{"compound": "R-3m RbErS2(10-14) on F-43m SiC(110)", "method": "r²SCAN+rVV10 with HSE06 band edges", "remark": "4f levels left out", "ΔEv (film relative to the substrate) [eV]": -0.541, "ΔEc (film relative to the substrate) [eV]": 0.398}